DFT results

Q: What does BLYP give for cubic Pb2ZnWO6 (lead zinc tungstate) [Fm-3m]?
A: The conduction-band effective mass is 1.31 mₑ.

Task: estimate the GLLB-SC result for tetragonal Pb2TiO4 (lead titanium oxide) [I4/mmm] (remark: doubtful).
Answer: conduction-band effective mass 0.85 mₑ

Q: What does r²SCAN give for monoclinic CaS2 (calcium disulphide) [C2/c] (remark: doubtful)?
A: The conduction-band effective mass is 0.33 mₑ.

Task: estimate the LDA result for a nanosheet of InGaSSe (+1.5% biaxial strain in its plane).
Answer: conduction-band effective mass 0.32 mₑ

Q: What does TASK give for MgAu2SiTe4 [I-42m]?
A: The conduction-band effective mass is 0.10 mₑ.

Task: estimate the GGA-PBEsol result for Cs3RhF6 [C2/m] (remark: doubtful).
Answer: conduction-band effective mass 2.13 mₑ

Q: What does r²SCAN give for YHfNO2 [I212121]?
A: The conduction-band effective mass is 0.57 mₑ.

Task: estimate the rev-vdW-DF2 result for rhombohedral MgPSe3 [R-3].
Answer: conduction-band effective mass 0.59 mₑ

Q: What does r²SCAN give for monoclinic Ag2Al2S3Te [C2] (+1.6% uniaxial strain along [001], other dimensions held)?
A: The conduction-band effective mass is 0.22 mₑ.

Q: What does SCAN give for tetragonal Ba2SrSn3O9 (barium strontium tin oxide) [P4/mmm]?
A: The conduction-band effective mass is 0.20 mₑ.

Q: What does HSE give for tetragonal Rb2SBr4 [I4/mmm] (+4.5% shear strain between [100] and [001])?
A: The conduction-band effective mass is 0.70 mₑ.

Q: What does GFN1-xTB (tight binding) give for orthorhombic ordered W0.75Mo0.25S2 [Imm2] (at 8 GPa) (remark: doubtful)?
A: The conduction-band effective mass is 0.72 mₑ.